DFT results

SOGGA11 run on Ga2NAs [P3m1, trigonal] finished: cell volume per atom = 16.6 Å³ per atom
PET-OMAD-S (machine-learned potential) run on Cu2Ga3 [P-3m1, trigonal] finished: cell volume per atom = 14.9 Å³ per atom